Relaxed structures from a DFT study of the ligand transfer F* + Zn(CH3)2 → CH3* + ZnF(CH3), which hands CH3 to the added Al atom (originally bonded to 5 F) on α-AlF3(01-12) with one added AlF3 unit

They can include metastable forms and reference structures, such as a clean host or a free molecule. Learned potentials proposed many of the starting structures, and made any amorphous part.

A slab (Al49C2F147H6Zn), relaxed in r2SCAN+rVV10 with the first 56 atoms held:
205
Lattice="13.872 0 0 0.5614 13.8607 0 0 0 30" pbc="T T F"
F 6.68 0.451 6
F 13.616 0.451 6.001
F 3.353 3.916 6
F 10.285 3.914 6.001
F 6.958 7.379 6.001
F 13.898 7.383 6
F 3.633 10.847 6
F 10.57 10.849 6
F 1.965 0.369 7.363
F 8.901 0.369 7.363
F 3.991 1.794 7.396
F 10.927 1.794 7.397
F 5.574 3.834 7.363
F 12.509 3.834 7.362
F 0.663 5.26 7.395
F 7.6 5.259 7.396
F 2.246 7.3 7.363
F 9.181 7.299 7.362
F 4.272 8.725 7.396
F 11.207 8.725 7.395
F 5.854 10.765 7.363
F 12.791 10.765 7.363
F 0.944 12.19 7.396
F 7.88 12.19 7.396
Al 0.153 0.141 7.579
Al 7.089 0.141 7.579
Al 3.762 3.606 7.579
Al 10.697 3.606 7.58
Al 0.434 7.072 7.579
Al 7.37 7.071 7.579
Al 4.042 10.536 7.579
Al 10.978 10.537 7.579
Al 3.605 0.18 7.966
Al 10.541 0.18 7.967
Al 0.277 3.646 7.966
Al 7.214 3.645 7.967
Al 3.886 7.111 7.966
Al 10.822 7.111 7.965
Al 0.559 10.576 7.966
Al 7.494 10.576 7.966
F 6.93 1.913 8.076
F 13.866 1.913 8.076
F 2.002 3.298 8.083
F 8.938 3.297 8.086
F 3.603 5.378 8.076
F 10.539 5.378 8.075
F 5.611 6.763 8.085
F 12.546 6.763 8.082
F 7.211 8.843 8.075
F 14.147 8.843 8.077
F 2.283 10.227 8.084
F 9.219 10.228 8.083
F 3.883 12.308 8.076
F 10.819 12.308 8.077
F 5.891 13.693 8.084
F 12.827 13.693 8.084
F 11.034 3.354 9.428
F 0.809 6.846 9.405
F 7.745 6.797 9.423
F 11.355 10.275 9.425
F 8.048 13.731 9.421
F 4.09 3.342 9.453
F 4.398 10.269 9.455
F 1.08 13.787 9.462
F 3.29 0.607 9.604
F 10.248 0.606 9.624
F 13.883 4.013 9.611
F 6.954 4.063 9.625
F 3.56 7.523 9.612
F 10.494 7.54 9.611
F 7.178 11.006 9.61
F 14.136 10.954 9.628
F 5.479 0.583 10.834
F 12.404 0.622 10.937
F 7.653 2.007 10.911
F 4.263 5.455 10.866
F 11.195 5.496 10.897
F 5.723 7.507 10.861
F 12.648 7.593 10.887
F 7.882 8.937 10.876
F 9.345 11.007 10.864
F 4.566 12.376 10.88
F 11.5 12.42 10.894
F 9.072 4.091 10.988
F 0.944 8.936 10.968
F 2.411 10.972 10.964
Al 7.222 0.27 11.134
F 0.683 2.025 11.099
F 2.12 4.054 11.081
Al 0.53 7.216 11.128
Al 7.466 7.197 11.135
Al 11.094 10.683 11.141
Al 0.282 0.256 11.225
Al 3.904 3.719 11.207
Al 10.811 3.746 11.156
Al 4.163 10.646 11.217
Al 3.759 0.249 11.303
Al 4.005 7.178 11.341
Al 10.937 7.232 11.343
Al 7.634 10.669 11.329
Al 10.69 0.291 11.366
Al 7.356 3.734 11.384
Al 0.369 3.779 11.35
F 13.933 5.544 11.428
Al 0.688 10.667 11.388
F 12.505 3.374 11.511
F 3.513 2.002 11.63
F 10.401 2.05 11.636
F 5.636 3.347 11.553
F 7.082 5.499 11.63
F 2.242 6.851 11.591
F 9.183 6.89 11.612
F 3.771 8.933 11.624
F 10.669 8.993 11.614
F 5.902 10.322 11.616
F 12.794 10.34 11.623
F 7.393 12.431 11.624
F 14.291 12.406 11.579
F 2.581 13.772 11.593
F 9.495 13.804 11.622
F 6.884 0.73 12.883
F 3.848 4.179 12.937
F 10.689 4.211 12.943
F 14.082 7.489 12.924
F 7.135 7.663 12.875
F 10.782 11.159 12.89
F 13.872 0.498 12.977
F 4.4 6.873 13.045
F 8.087 10.388 13.046
F 3.921 11.062 12.974
F 4.807 13.779 12.983
F 11.073 0.015 13.089
F 7.687 3.481 13.132
F 0.368 3.939 13.113
F 11.306 6.974 13.067
F 1.008 10.419 13.123
F 2.186 0.667 14.225
F 4.336 2.049 14.302
F 2.326 7.485 14.33
F 4.533 8.978 14.324
F 6.065 11.055 14.308
F 9.058 0.65 14.383
F 11.232 2.175 14.407
F 9.262 7.602 14.38
F 11.422 9.105 14.409
Al 7.323 0.428 14.52
F 2.217 3.432 14.475
F 7.846 5.604 14.489
Al 7.524 7.335 14.523
Al 11.182 10.845 14.541
F 12.921 11.038 14.529
F 8.162 12.543 14.476
Al 10.918 3.893 14.629
Al 0.604 7.323 14.601
F 1.26 12.518 14.597
Al 0.438 0.403 14.73
Al 3.9 0.352 14.701
F 13.913 2.138 14.678
Al 3.97 3.788 14.698
F 5.727 4.06 14.66
Al 4.312 10.711 14.716
Al 7.758 10.771 14.821
Al 10.84 0.424 14.91
Al 0.532 3.807 14.902
Al 4.098 7.282 14.86
Al 11.013 7.369 14.886
Al 7.483 3.854 15.006
F 0.858 5.595 15.029
Al 0.842 10.782 14.985
F 5.681 0.073 15.134
F 9.291 3.529 15.119
F 12.615 4.136 15.143
F 3.743 5.504 15.089
F 10.68 5.578 15.096
F 5.914 6.996 15.12
F 12.801 7.048 15.098
F 7.417 9 15.132
F 2.599 10.427 15.077
F 9.537 10.514 15.135
F 4.13 12.504 15.072
F 12.599 0.094 15.172
F 7.195 2.032 15.203
F 0.498 8.958 15.17
F 11.032 12.485 15.151
F 1.069 0.817 16.401
F 3.514 0.836 16.374
F 3.595 3.267 16.405
F 3.744 7.696 16.437
F 4.802 10.487 16.406
F 10.466 0.874 16.475
F 10.703 7.777 16.474
F 7.429 11.176 16.478
F 1.033 3.384 16.576
F 7.345 4.236 16.621
F 0.553 11.093 16.598
Al 2.304 2.07 17.046
Zn 5.779 11.631 17.57
H 5.034 13.613 18.891
C 2.387 1.99 18.958
C 5.827 12.875 19.008
H 6.792 13.382 19.018
H 2.126 0.995 19.327
H 3.392 2.222 19.319
H 1.704 2.698 19.433
H 5.688 12.36 19.957

A slab (Al49C2F147H6Zn), relaxed in r2SCAN+rVV10 with the first 56 atoms held:
205
Lattice="13.872 0 0 0.5614 13.8607 0 0 0 30" pbc="T T F"
F 6.68 0.451 6
F 13.616 0.451 6.001
F 3.353 3.916 6
F 10.285 3.914 6.001
F 6.958 7.379 6.001
F 13.898 7.383 6
F 3.633 10.847 6
F 10.57 10.849 6
F 1.965 0.369 7.363
F 8.901 0.369 7.363
F 3.991 1.794 7.396
F 10.927 1.794 7.397
F 5.574 3.834 7.363
F 12.509 3.834 7.362
F 0.663 5.26 7.395
F 7.6 5.259 7.396
F 2.246 7.3 7.363
F 9.181 7.299 7.362
F 4.272 8.725 7.396
F 11.207 8.725 7.395
F 5.854 10.765 7.363
F 12.791 10.765 7.363
F 0.944 12.19 7.396
F 7.88 12.19 7.396
Al 0.153 0.141 7.579
Al 7.089 0.141 7.579
Al 3.762 3.606 7.579
Al 10.697 3.606 7.58
Al 0.434 7.072 7.579
Al 7.37 7.071 7.579
Al 4.042 10.536 7.579
Al 10.978 10.537 7.579
Al 3.605 0.18 7.966
Al 10.541 0.18 7.967
Al 0.277 3.646 7.966
Al 7.214 3.645 7.967
Al 3.886 7.111 7.966
Al 10.822 7.111 7.965
Al 0.559 10.576 7.966
Al 7.494 10.576 7.966
F 6.93 1.913 8.076
F 13.866 1.913 8.076
F 2.002 3.298 8.083
F 8.938 3.297 8.086
F 3.603 5.378 8.076
F 10.539 5.378 8.075
F 5.611 6.763 8.085
F 12.546 6.763 8.082
F 7.211 8.843 8.075
F 14.147 8.843 8.077
F 2.283 10.227 8.084
F 9.219 10.228 8.083
F 3.883 12.308 8.076
F 10.819 12.308 8.077
F 5.891 13.693 8.084
F 12.827 13.693 8.084
F 4.11 3.344 9.442
F 0.811 6.842 9.408
F 7.741 6.811 9.428
F 4.417 10.253 9.419
F 11.349 10.271 9.428
F 8.042 13.732 9.422
F 11.023 3.371 9.474
F 1.082 13.764 9.45
F 3.291 0.62 9.602
F 10.242 0.606 9.619
F 13.848 4.041 9.596
F 6.969 4.072 9.624
F 3.562 7.532 9.613
F 10.504 7.521 9.619
F 7.179 10.997 9.618
F 14.116 10.956 9.624
F 4.563 12.389 10.833
F 5.476 0.593 10.851
F 12.406 0.602 10.93
F 7.647 2.009 10.903
F 4.27 5.471 10.884
F 5.721 7.53 10.871
F 12.653 7.582 10.891
F 7.866 8.948 10.9
F 2.403 10.972 10.889
F 9.336 11.001 10.893
F 11.497 12.409 10.878
F 0.693 2.01 11.016
F 2.138 4.059 10.966
F 11.201 5.487 10.957
F 0.945 8.937 10.96
Al 7.224 0.278 11.138
F 9.078 4.082 11.051
Al 0.53 7.21 11.131
Al 7.468 7.203 11.146
Al 4.154 10.659 11.132
Al 11.091 10.675 11.145
Al 0.286 0.255 11.206
Al 3.9 3.727 11.195
Al 3.758 0.261 11.302
Al 10.688 0.28 11.348
Al 10.826 3.741 11.254
Al 0.392 3.768 11.302
Al 4.007 7.194 11.343
Al 7.351 3.741 11.381
Al 10.941 7.221 11.363
Al 0.687 10.665 11.376
Al 7.622 10.676 11.356
F 5.622 3.356 11.533
F 13.957 5.536 11.457
F 3.503 2.007 11.635
F 12.542 3.368 11.55
F 7.071 5.509 11.622
F 2.25 6.866 11.597
F 9.182 6.899 11.621
F 3.765 8.964 11.614
F 10.677 8.988 11.615
F 12.801 10.342 11.634
F 5.868 10.354 11.621
F 7.379 12.441 11.619
F 14.306 12.403 11.585
F 2.584 13.765 11.587
F 9.495 13.797 11.62
F 10.417 2.022 11.656
F 6.911 0.735 12.89
F 3.81 4.173 12.937
F 14.094 7.519 12.919
F 7.139 7.664 12.889
F 3.842 11.136 12.877
F 10.786 11.161 12.889
F 13.883 0.517 12.959
F 0.61 3.835 13.021
F 10.722 4.142 13.036
F 4.791 13.754 12.991
F 7.599 3.48 13.12
F 4.402 6.938 13.058
F 11.317 6.984 13.083
F 1.071 10.429 13.115
F 7.995 10.402 13.088
F 11.62 13.817 13.074
F 2.197 0.648 14.22
F 4.363 2.045 14.308
F 2.348 7.546 14.333
F 11.227 2.093 14.403
F 9.272 7.613 14.414
F 4.506 9.058 14.408
F 11.461 9.096 14.404
F 8.135 12.534 14.411
Al 7.302 0.406 14.536
F 9.062 0.61 14.513
F 2.258 3.342 14.539
F 7.822 5.618 14.502
Al 7.535 7.348 14.541
Al 4.235 10.79 14.522
Al 11.189 10.823 14.535
F 5.976 11.024 14.456
F 12.935 11.05 14.47
Al 0.622 7.332 14.589
F 1.272 12.524 14.583
Al 0.451 0.42 14.711
Al 3.91 0.355 14.722
F 13.891 2.147 14.673
Al 3.982 3.787 14.708
F 5.717 4.087 14.682
Al 10.86 0.389 14.849
Al 0.563 3.82 14.818
Al 10.95 3.852 14.829
F 12.723 4.266 14.769
F 0.95 5.604 14.935
Al 4.096 7.287 14.878
Al 11.032 7.348 14.908
Al 7.753 10.785 14.921
F 9.223 3.486 14.973
Al 7.48 3.849 14.988
Al 0.826 10.796 14.974
F 5.659 0.049 15.127
F 3.726 5.515 15.074
F 10.67 5.598 15.122
F 5.899 7.026 15.115
F 12.844 7.044 15.116
F 9.557 10.505 15.109
F 4.114 12.473 15.115
F 12.613 0.075 15.169
F 7.157 2.012 15.197
F 0.521 8.982 15.153
F 7.413 8.998 15.161
F 2.635 10.477 15.156
F 11.066 12.473 15.172
F 1.047 0.843 16.388
F 3.485 0.866 16.369
F 3.621 3.3 16.437
F 10.582 0.808 16.524
F 0.993 3.427 16.541
F 11.193 3.474 16.547
F 3.75 7.714 16.453
F 10.775 7.824 16.487
F 7.481 11.238 16.503
F 7.376 4.193 16.617
F 0.505 11.114 16.579
Al 2.286 2.126 17.027
Zn 11.452 2.046 17.815
C 2.307 2.037 18.94
H 2.155 1.013 19.291
H 3.265 2.378 19.339
H 13.091 1.051 19.404
H 1.529 2.654 19.395
C 12.236 1.717 19.518
H 12.565 2.649 19.974
H 11.506 1.238 20.171

A slab (Al49CF146H3), relaxed in r2SCAN+rVV10 with the first 56 atoms held:
199
Lattice="13.872 0 0 0.5614 13.8607 0 0 0 30" pbc="T T F"
F 6.68 0.451 6
F 13.616 0.451 6.001
F 3.353 3.916 6
F 10.285 3.914 6.001
F 6.958 7.379 6.001
F 13.898 7.383 6
F 3.633 10.847 6
F 10.57 10.849 6
F 1.965 0.369 7.363
F 8.901 0.369 7.363
F 3.991 1.794 7.396
F 10.927 1.794 7.397
F 5.574 3.834 7.363
F 12.509 3.834 7.362
F 0.663 5.26 7.395
F 7.6 5.259 7.396
F 2.246 7.3 7.363
F 9.181 7.299 7.362
F 4.272 8.725 7.396
F 11.207 8.725 7.395
F 5.854 10.765 7.363
F 12.791 10.765 7.363
F 0.944 12.19 7.396
F 7.88 12.19 7.396
Al 0.153 0.141 7.579
Al 7.089 0.141 7.579
Al 3.762 3.606 7.579
Al 10.697 3.606 7.58
Al 0.434 7.072 7.579
Al 7.37 7.071 7.579
Al 4.042 10.536 7.579
Al 10.978 10.537 7.579
Al 3.605 0.18 7.966
Al 10.541 0.18 7.967
Al 0.277 3.646 7.966
Al 7.214 3.645 7.967
Al 3.886 7.111 7.966
Al 10.822 7.111 7.965
Al 0.559 10.576 7.966
Al 7.494 10.576 7.966
F 6.93 1.913 8.076
F 13.866 1.913 8.076
F 2.002 3.298 8.083
F 8.938 3.297 8.086
F 3.603 5.378 8.076
F 10.539 5.378 8.075
F 5.611 6.763 8.085
F 12.546 6.763 8.082
F 7.211 8.843 8.075
F 14.147 8.843 8.077
F 2.283 10.227 8.084
F 9.219 10.228 8.083
F 3.883 12.308 8.076
F 10.819 12.308 8.077
F 5.891 13.693 8.084
F 12.827 13.693 8.084
F 11.034 3.353 9.426
F 0.812 6.846 9.406
F 7.741 6.805 9.427
F 4.417 10.25 9.418
F 11.349 10.275 9.431
F 8.043 13.734 9.424
F 4.088 3.347 9.458
F 1.082 13.784 9.462
F 3.295 0.619 9.604
F 10.252 0.602 9.625
F 13.892 4.012 9.613
F 6.956 4.063 9.626
F 3.562 7.528 9.613
F 10.497 7.538 9.611
F 14.118 10.95 9.625
F 7.183 10.992 9.619
F 5.479 0.588 10.847
F 4.565 12.383 10.83
F 12.409 0.613 10.941
F 7.656 2.007 10.911
F 4.263 5.462 10.88
F 11.198 5.492 10.895
F 5.721 7.515 10.87
F 12.652 7.59 10.886
F 7.867 8.941 10.902
F 2.403 10.965 10.891
F 9.339 10.999 10.895
F 11.503 12.413 10.894
F 9.075 4.09 10.99
F 0.946 8.934 10.968
Al 7.226 0.273 11.143
F 0.688 2.021 11.101
F 2.124 4.053 11.093
Al 0.53 7.213 11.13
Al 7.467 7.197 11.145
Al 4.155 10.653 11.133
Al 0.286 0.252 11.225
Al 3.907 3.72 11.216
Al 10.813 3.742 11.158
Al 11.093 10.679 11.15
Al 3.762 0.253 11.304
Al 4.005 7.185 11.344
Al 10.94 7.227 11.345
Al 10.692 0.285 11.369
Al 7.359 3.733 11.387
Al 0.371 3.775 11.354
F 13.939 5.541 11.43
Al 0.688 10.662 11.381
Al 7.626 10.671 11.359
F 12.508 3.367 11.504
F 3.515 2.001 11.642
F 10.403 2.045 11.633
F 5.638 3.345 11.551
F 7.079 5.498 11.627
F 2.246 6.859 11.594
F 9.186 6.888 11.611
F 3.768 8.955 11.612
F 10.675 8.987 11.617
F 5.871 10.346 11.618
F 12.802 10.336 11.634
F 7.381 12.436 11.621
F 14.304 12.398 11.579
F 2.588 13.763 11.586
F 9.497 13.798 11.62
F 6.898 0.733 12.89
F 3.861 4.184 12.946
F 10.697 4.204 12.941
F 14.09 7.489 12.927
F 7.134 7.647 12.887
F 3.845 11.126 12.875
F 10.793 11.154 12.894
F 13.888 0.483 12.977
F 4.793 13.74 12.99
F 11.072 0.006 13.09
F 7.686 3.487 13.134
F 0.363 3.935 13.115
F 4.394 6.921 13.057
F 11.319 6.965 13.063
F 1.062 10.419 13.119
F 8.003 10.395 13.088
F 2.2 0.626 14.235
F 4.326 2.035 14.298
F 2.332 7.482 14.342
F 9.063 0.623 14.412
F 11.238 2.164 14.392
F 9.272 7.589 14.365
F 4.505 9.035 14.389
F 11.444 9.094 14.407
F 5.983 10.997 14.439
F 8.137 12.527 14.428
Al 7.324 0.404 14.534
F 2.22 3.433 14.466
F 7.838 5.601 14.512
Al 7.533 7.334 14.54
Al 4.243 10.769 14.519
Al 11.186 10.834 14.548
F 12.936 11.026 14.506
Al 10.924 3.88 14.63
Al 0.606 7.314 14.604
F 1.277 12.5 14.594
Al 3.914 0.336 14.725
Al 0.448 0.393 14.736
F 13.927 2.126 14.669
Al 3.972 3.774 14.707
F 5.726 4.046 14.673
Al 10.849 0.412 14.916
Al 0.536 3.796 14.906
Al 4.096 7.271 14.88
Al 11.015 7.361 14.885
Al 7.755 10.776 14.927
Al 7.486 3.839 15.017
F 0.864 5.589 15.026
Al 0.834 10.781 14.989
F 5.672 0.066 15.118
F 9.296 3.519 15.114
F 12.621 4.121 15.148
F 3.747 5.5 15.098
F 10.692 5.568 15.088
F 5.901 7.007 15.111
F 12.811 7.048 15.104
F 2.643 10.451 15.143
F 9.554 10.495 15.117
F 4.133 12.449 15.112
F 12.612 0.075 15.16
F 7.199 2.019 15.198
F 0.525 8.96 15.16
F 7.427 8.978 15.158
F 11.055 12.473 15.16
F 1.068 0.805 16.402
F 3.509 0.822 16.382
F 3.592 3.253 16.405
F 3.748 7.725 16.446
F 10.515 0.888 16.479
F 10.705 7.762 16.47
F 7.454 11.208 16.506
F 1.037 3.372 16.573
F 7.355 4.219 16.629
F 0.55 11.086 16.598
Al 2.305 2.055 17.066
C 2.368 1.988 18.975
H 2.119 0.991 19.346
H 3.366 2.232 19.346
H 1.67 2.689 19.438
